Relaxed structures from a DFT study of Bi on P's site at the In core of the 90° Shockley partial in InP (F-43m)

They can include metastable forms and reference structures, such as a clean host or a free molecule. Learned potentials proposed many of the starting structures, and made any amorphous part.

The defect in the dipole's cell (BiIn288P287, charge +3, net moment 1 μB), relaxed in r2SCAN:
576
Lattice="20.4103 -20.5032 0.021 22.9027 20.5032 -0.0398 0 0 16.707" pbc="T T T"
In 25.905 -13.206 0.021
P 11.42 -10.694 0.014
P 25.88 -10.659 0.013
In 13.842 -9.824 0.012
In 21.089 -9.823 0.005
In 28.276 -9.803 0.026
P 28.3 -7.253 0.015
P 13.888 -7.247 0.012
In 8.945 -6.419 0.004
In 16.323 -6.399 0.004
In 23.542 -6.4 0.001
In 30.699 -6.413 0.025
P 30.778 -3.852 0.007
P 37.697 -3.916 -0.006
P 16.45 -3.83 0.009
In 18.91 -2.99 0
P 19.303 -0.447 -0.009
P 36.89 2.935 -0.013
P 22.061 2.987 -0.007
P 15.026 3.139 0.011
In 17.412 3.932 0.003
In 24.486 3.863 -0.015
In 10.28 4.008 -0.003
P 31.885 6.345 0.032
P 24.595 6.416 -0.01
P 10.257 6.524 -0.014
P 17.451 6.467 0.012
In 34.31 7.226 -0.015
In 12.666 7.316 -0.008
In 19.848 7.3 -0.004
In 27.018 7.255 -0.005
P 12.652 9.842 -0.005
P 19.846 9.847 0.002
P 27.049 9.817 -0.013
In 15.052 10.663 0.036
In 22.243 10.701 -0.014
In 29.469 10.658 0.001
P 29.434 13.226 -0.025
P 22.186 13.258 -0.023
In 17.397 14.043 -0.007
In 24.588 14.103 -0.032
In 14.566 0.634 0.14
In 31.869 3.768 0.105
P 15.008 13.203 0.089
In 33.183 -3.076 0.284
P 33.935 -0.608 0.893
In 12.082 0.719 1.465
P 36.008 -0.623 1.732
P 12.712 -3.732 2.046
P 30.037 -0.494 2
P 22.953 -0.436 2.027
In 25.393 0.446 1.975
In 40.886 0.45 2.015
P 11.472 3.139 2.033
P 20.85 16.654 2.048
In 23.236 17.517 2.035
P 22.902 20.069 2.002
P 17.647 -17.507 2.079
In 20.055 -16.648 2.082
P 19.923 -14.094 2.088
P 27.107 -14.078 2.097
In 15.031 -13.278 2.099
In 22.325 -13.239 2.091
P 15.037 -10.697 2.105
P 22.288 -10.684 2.09
P 29.454 -10.672 2.109
In 31.856 -9.863 2.099
In 10.214 -9.809 2.105
In 17.462 -9.837 2.093
In 24.684 -9.817 2.098
P 17.515 -7.268 2.094
P 24.716 -7.264 2.09
P 31.841 -7.334 2.097
P 10.225 -7.222 2.089
In 19.942 -6.415 2.09
In 27.113 -6.41 2.094
In 12.661 -6.332 2.071
P 5.199 -3.852 2.082
P 20.092 -3.853 2.086
P 27.217 -3.855 2.076
In 36.514 -3.133 2.097
In 7.617 -2.998 2.088
In 15.24 -2.954 2.089
In 22.521 -2.975 2.074
In 29.615 -3.033 2.092
P 7.217 -0.441 2.12
P 15.789 -0.427 2.115
In 4.765 0.427 2.086
In 18.219 0.441 2.108
P 4.428 2.973 2.07
P 18.492 2.992 2.1
P 25.708 2.991 2.057
In 35.549 3.709 2.073
In 28.165 3.817 2.066
In 6.79 3.883 2.067
In 20.901 3.859 2.087
In 13.831 4.042 2.055
P 35.512 6.305 2.063
P 21.003 6.413 2.086
P 28.24 6.383 2.076
P 13.861 6.553 2.093
In 30.677 7.216 2.124
In 9.078 7.295 2.101
In 16.275 7.316 2.099
In 23.407 7.278 2.081
P 16.257 9.85 2.119
P 23.431 9.835 2.077
P 30.701 9.797 2.089
In 18.652 10.69 2.093
In 25.842 10.681 2.074
P 18.593 13.237 2.091
P 25.798 13.243 2.06
In 20.981 14.099 2.07
In 28.211 14.086 2.063
In 34.224 -6.519 2.224
P 33.036 2.879 2.244
P 34.164 -3.984 2.408
In 32.345 0.414 2.641
P 39.586 -0.431 4.028
In 28.818 0.428 4.036
In 37.097 0.428 3.976
P 3.572 -0.464 4.138
P 26.428 -0.435 4.127
In 1.158 0.437 4.132
In 21.824 0.439 4.139
In 8.477 0.552 4.13
P 36.863 2.969 4.14
In 39.302 3.836 4.12
In 24.509 3.854 4.149
In 24.577 14.087 4.149
P 24.441 16.644 4.128
In 19.644 17.533 4.123
P 21.252 -17.518 4.171
In 23.644 -16.654 4.175
P 16.284 -14.108 4.178
P 23.518 -14.105 4.18
In 18.701 -13.248 4.175
In 25.905 -13.242 4.185
P 11.42 -10.703 4.19
P 18.677 -10.687 4.179
P 25.859 -10.696 4.184
In 28.249 -9.852 4.191
In 13.829 -9.789 4.185
In 21.089 -9.832 4.178
P 21.134 -7.272 4.177
P 28.245 -7.317 4.183
P 13.854 -7.197 4.186
In 30.656 -6.576 4.193
In 8.974 -6.386 4.18
In 16.309 -6.398 4.178
In 23.54 -6.403 4.176
P 30.635 -4.058 4.165
P 37.708 -3.889 4.197
P 8.944 -3.807 4.162
P 16.435 -3.832 4.176
P 23.676 -3.846 4.167
In 3.94 -3.014 4.167
In 11.434 -3.038 4.181
In 18.905 -2.984 4.171
In 26.082 -2.98 4.162
P 19.402 -0.455 4.159
Bi 11.478 -0.181 4.239
In 14.732 0.592 4.181
P 29.354 2.943 4.179
P 7.983 3.049 4.159
P 22.089 2.988 4.161
P 14.899 3.118 4.181
In 10.351 3.912 4.188
In 17.338 3.886 4.18
P 31.879 6.338 4.238
P 17.42 6.433 4.189
P 24.609 6.413 4.162
P 10.291 6.456 4.178
In 34.311 7.213 4.159
In 12.662 7.346 4.182
In 19.824 7.274 4.174
In 27.029 7.258 4.162
P 19.834 9.825 4.177
P 27.059 9.822 4.159
P 12.642 9.871 4.183
In 15.058 10.647 4.215
In 22.232 10.685 4.167
In 29.479 10.67 4.17
P 22.176 13.24 4.158
P 29.457 13.244 4.15
In 17.399 14.062 4.184
In 31.851 3.761 4.328
P 15.028 13.179 4.265
In 32.921 -3.114 4.487
P 32.245 -0.628 5.123
P 30.166 -0.627 5.946
P 7.21 -0.454 6.121
P 36.133 -0.496 6.124
In 40.819 0.437 6.125
In 29.577 -3.118 6.239
In 7.613 -3.007 6.23
P 15.806 -0.432 6.229
In 4.764 0.428 6.19
In 18.234 0.439 6.223
In 25.338 0.459 6.247
P 4.431 2.974 6.234
In 28.127 3.845 6.241
In 20.908 3.856 6.244
P 35.563 6.394 6.249
In 25.844 10.673 6.249
P 25.797 13.236 6.238
In 20.977 14.103 6.242
In 28.21 14.078 6.237
P 20.837 16.659 6.216
In 23.223 17.518 6.211
P 22.851 20.066 6.151
P 17.615 -17.515 6.252
In 20.029 -16.656 6.253
P 19.909 -14.101 6.266
P 27.11 -14.078 6.271
In 15.076 -13.232 6.268
In 22.313 -13.245 6.266
P 15.053 -10.663 6.266
P 22.279 -10.69 6.27
P 29.456 -10.666 6.277
In 10.217 -9.813 6.281
In 17.478 -9.819 6.268
In 24.676 -9.827 6.268
In 31.856 -9.85 6.303
P 17.521 -7.255 6.264
P 24.704 -7.275 6.267
P 31.844 -7.316 6.305
P 10.227 -7.225 6.271
In 19.947 -6.409 6.264
In 27.103 -6.44 6.273
In 12.659 -6.324 6.299
P 5.196 -3.859 6.255
P 27.182 -3.889 6.262
P 20.093 -3.849 6.258
P 12.705 -3.722 6.326
In 15.236 -2.954 6.264
In 22.52 -2.974 6.257
In 36.509 -3.041 6.27
P 22.92 -0.433 6.262
P 18.497 2.99 6.253
P 25.682 3 6.252
P 11.462 3.128 6.343
In 35.647 3.835 6.271
In 6.793 3.881 6.256
In 13.82 4.03 6.308
P 21.005 6.412 6.26
P 28.229 6.403 6.259
P 13.858 6.542 6.267
In 30.663 7.241 6.304
In 9.079 7.3 6.253
In 16.27 7.312 6.281
In 23.411 7.271 6.25
P 16.254 9.845 6.304
P 23.432 9.829 6.254
P 30.697 9.813 6.266
In 18.652 10.678 6.266
P 18.598 13.222 6.263
In 34.237 -6.511 6.37
P 33.225 2.938 6.425
P 34.19 -3.971 6.482
In 33.85 0.464 6.811
In 12.073 0.736 7.047
In 29.118 0.435 8.189
In 37.37 0.404 8.16
In 14.592 0.627 8.212
P 21.243 -17.521 8.336
In 23.632 -16.653 8.335
P 23.525 -14.099 8.348
In 25.905 -13.207 8.345
P 8.854 -3.857 8.339
P 37.696 -3.917 8.348
P 16.45 -3.831 8.343
P 23.684 -3.837 8.348
In 3.952 -3 8.344
In 18.909 -2.989 8.345
In 26.092 -2.956 8.343
P 3.578 -0.448 8.277
P 19.308 -0.447 8.345
P 26.624 -0.43 8.259
P 39.761 -0.45 8.264
In 1.132 0.43 8.282
In 8.132 0.436 8.284
In 21.734 0.442 8.337
P 36.889 2.934 8.339
P 7.947 2.995 8.344
P 22.062 2.987 8.342
P 29.389 2.973 8.308
P 15.029 3.134 8.347
In 24.486 3.862 8.338
In 39.302 3.85 8.316
P 24.595 6.416 8.346
In 34.311 7.226 8.343
In 27.018 7.253 8.349
P 27.048 9.814 8.343
In 22.24 10.698 8.342
P 29.433 13.222 8.331
P 22.181 13.254 8.333
In 17.396 14.042 8.348
In 24.583 14.097 8.325
P 24.45 16.657 8.302
In 19.643 17.499 8.313
P 16.287 -14.095 8.36
In 18.704 -13.238 8.358
P 11.42 -10.693 8.375
P 18.676 -10.676 8.361
P 25.88 -10.66 8.354
In 13.841 -9.819 8.363
In 21.089 -9.823 8.358
In 28.276 -9.806 8.36
P 21.132 -7.262 8.357
P 28.301 -7.256 8.361
P 13.885 -7.241 8.358
In 8.945 -6.423 8.353
In 16.323 -6.399 8.355
In 23.542 -6.398 8.355
In 30.699 -6.414 8.38
P 30.779 -3.852 8.361
In 11.274 -2.977 8.384
In 17.412 3.932 8.351
In 10.265 4 8.376
P 31.885 6.345 8.389
P 10.252 6.518 8.369
P 17.45 6.466 8.363
In 12.662 7.307 8.365
In 19.847 7.299 8.352
P 12.65 9.835 8.362
P 19.843 9.845 8.357
In 15.049 10.659 8.395
In 29.469 10.655 8.354
P 15.007 13.201 8.445
In 31.87 3.768 8.461
In 33.184 -3.076 8.639
P 10.482 -0.499 8.576
P 33.937 -0.608 9.247
P 36.011 -0.622 10.086
P 15.645 -0.388 10.33
In 25.369 0.445 10.343
P 17.644 -17.508 10.431
In 20.05 -16.647 10.431
P 19.923 -14.094 10.441
P 27.085 -14.055 10.438
In 22.324 -13.238 10.437
P 22.288 -10.683 10.442
In 24.685 -9.82 10.443
P 24.717 -7.266 10.441
P 10.224 -7.212 10.445
In 19.94 -6.407 10.447
In 27.113 -6.411 10.441
In 12.663 -6.347 10.425
P 5.199 -3.854 10.442
P 27.218 -3.857 10.428
P 12.731 -3.751 10.386
P 20.08 -3.843 10.445
In 7.615 -2.984 10.435
In 22.512 -2.974 10.431
In 29.615 -3.032 10.445
In 15.234 -2.935 10.406
P 7.05 -0.457 10.396
P 30.04 -0.494 10.357
P 22.919 -0.432 10.408
In 4.64 0.438 10.411
In 18.113 0.443 10.402
In 40.88 0.449 10.368
P 4.388 2.986 10.417
P 18.488 2.983 10.441
P 25.701 2.989 10.413
In 35.552 3.709 10.427
In 28.161 3.817 10.422
In 6.743 3.91 10.391
In 13.847 3.919 10.434
In 20.898 3.853 10.435
P 35.515 6.305 10.419
P 20.999 6.409 10.44
P 28.239 6.383 10.431
P 13.837 6.457 10.45
In 9.048 7.335 10.441
In 23.404 7.275 10.436
P 23.431 9.833 10.433
P 30.701 9.801 10.444
In 18.638 10.672 10.447
In 25.842 10.68 10.429
P 18.586 13.223 10.445
P 25.799 13.242 10.417
In 20.973 14.091 10.425
In 28.212 14.086 10.419
P 20.843 16.648 10.403
In 23.227 17.514 10.39
P 22.893 20.067 10.355
In 15.035 -13.278 10.451
P 15.04 -10.697 10.454
P 29.444 -10.641 10.459
In 31.855 -9.862 10.459
In 10.212 -9.803 10.464
In 17.463 -9.827 10.45
P 17.511 -7.254 10.453
P 31.842 -7.333 10.453
In 36.515 -3.133 10.451
P 11.43 3.106 10.457
In 30.675 7.219 10.481
In 16.245 7.277 10.451
P 16.244 9.817 10.473
In 34.225 -6.518 10.579
P 33.038 2.879 10.6
P 34.165 -3.984 10.763
In 10.92 0.65 10.782
In 32.348 0.415 10.996
In 37.101 0.429 12.332
P 39.59 -0.431 12.388
In 28.815 0.427 12.389
In 8.233 0.631 12.36
P 21.236 -17.518 12.526
In 23.622 -16.645 12.53
P 16.288 -14.107 12.532
P 23.507 -14.099 12.534
In 18.704 -13.245 12.53
In 25.891 -13.232 12.536
P 11.423 -10.701 12.544
P 18.679 -10.683 12.533
P 25.853 -10.688 12.537
In 13.836 -9.797 12.536
In 21.093 -9.831 12.532
In 28.238 -9.835 12.543
P 21.135 -7.271 12.531
P 28.242 -7.304 12.536
P 13.862 -7.207 12.534
In 30.655 -6.571 12.546
In 16.304 -6.365 12.532
In 23.543 -6.407 12.53
In 9.012 -6.308 12.531
P 30.636 -4.054 12.518
P 16.407 -3.785 12.53
P 23.673 -3.85 12.52
P 9.025 -3.688 12.51
In 3.936 -3.01 12.521
In 11.567 -3.008 12.544
In 18.884 -2.966 12.525
In 26.08 -2.987 12.515
P 3.542 -0.462 12.507
P 19.253 -0.42 12.52
P 26.424 -0.44 12.481
In 1.133 0.437 12.496
In 21.721 0.438 12.497
In 14.693 0.479 12.51
P 29.352 2.943 12.533
P 14.935 3.015 12.533
P 22.073 2.983 12.515
P 36.867 2.969 12.494
P 7.915 3.141 12.511
In 39.305 3.837 12.475
In 17.347 3.865 12.53
In 24.499 3.852 12.504
In 10.28 4.039 12.509
P 17.409 6.413 12.54
P 24.61 6.413 12.516
P 10.259 6.55 12.537
In 34.312 7.214 12.512
In 12.67 7.326 12.529
In 19.813 7.265 12.527
In 27.031 7.267 12.516
P 19.829 9.816 12.53
P 27.072 9.837 12.513
P 12.647 9.855 12.535
In 22.226 10.68 12.521
In 29.494 10.7 12.524
P 22.174 13.237 12.512
P 29.493 13.286 12.503
In 17.398 14.058 12.538
In 24.574 14.086 12.503
P 24.439 16.643 12.483
In 19.642 17.532 12.478
P 37.708 -3.892 12.551
P 12.266 -0.493 12.573
P 31.88 6.339 12.592
In 15.058 10.64 12.568
P 15.028 13.173 12.619
In 31.851 3.761 12.682
In 32.923 -3.112 12.84
P 32.246 -0.627 13.476
P 30.167 -0.627 14.297
P 36.133 -0.495 14.478
P 7.212 -0.403 14.47
In 4.752 0.439 14.547
In 40.824 0.437 14.489
P 22.858 20.069 14.53
P 17.617 -17.515 14.61
In 20.031 -16.657 14.616
P 19.911 -14.102 14.623
P 27.09 -14.046 14.635
In 15.079 -13.233 14.622
In 22.314 -13.246 14.629
P 15.057 -10.664 14.621
P 22.28 -10.691 14.626
P 29.446 -10.628 14.635
In 10.214 -9.806 14.629
In 17.478 -9.81 14.618
In 24.677 -9.83 14.629
In 31.857 -9.844 14.647
P 24.705 -7.279 14.623
P 10.224 -7.214 14.622
P 17.518 -7.242 14.612
In 19.946 -6.402 14.615
In 27.103 -6.441 14.632
P 27.183 -3.891 14.616
P 5.22 -3.838 14.6
P 20.081 -3.84 14.606
In 29.577 -3.118 14.592
In 7.634 -2.958 14.576
In 22.513 -2.976 14.608
In 36.51 -3.04 14.623
P 22.887 -0.431 14.592
In 18.109 0.446 14.641
In 25.315 0.457 14.588
In 11.405 0.641 14.616
P 4.406 2.982 14.59
P 18.491 2.985 14.618
P 25.675 2.997 14.604
P 11.439 3.139 14.609
In 28.121 3.845 14.593
In 35.649 3.835 14.624
In 6.749 3.921 14.628
In 13.863 3.948 14.63
In 20.904 3.853 14.603
P 21.002 6.41 14.612
P 28.227 6.404 14.611
P 35.566 6.394 14.601
P 13.844 6.476 14.613
In 9.05 7.348 14.622
In 16.253 7.284 14.634
In 23.409 7.272 14.602
P 23.436 9.832 14.605
P 30.697 9.818 14.618
In 18.644 10.666 14.619
In 25.848 10.681 14.6
P 18.595 13.213 14.617
P 25.809 13.246 14.588
In 20.974 14.099 14.595
In 28.222 14.097 14.586
P 20.836 16.657 14.57
In 23.222 17.518 14.566
P 31.845 -7.312 14.655
In 34.238 -6.508 14.721
In 12.666 -6.363 14.65
P 12.737 -3.769 14.69
In 15.236 -2.931 14.654
P 15.63 -0.377 14.717
In 30.661 7.244 14.656
P 16.246 9.823 14.656
P 34.191 -3.969 14.835
P 33.227 2.938 14.777
In 33.85 0.465 15.164
In 29.118 0.435 16.535
In 37.369 0.405 16.515
P 10.504 -0.521 16.615
P 26.624 -0.431 16.593
P 39.76 -0.45 16.622
P 21.251 -17.522 16.698
In 23.641 -16.657 16.711
P 16.287 -14.095 16.716
P 23.527 -14.102 16.713
In 18.704 -13.238 16.712
P 18.676 -10.677 16.709
P 21.133 -7.263 16.705
P 8.854 -3.851 16.688
P 23.685 -3.839 16.694
In 3.963 -2.991 16.69
In 11.287 -3.013 16.698
In 26.092 -2.957 16.695
P 3.63 -0.435 16.668
In 1.168 0.431 16.654
In 21.731 0.442 16.682
In 8.149 0.469 16.665
P 7.955 3.019 16.681
P 29.389 2.973 16.657
In 39.303 3.851 16.673
P 24.46 16.663 16.652
In 19.644 17.499 16.667
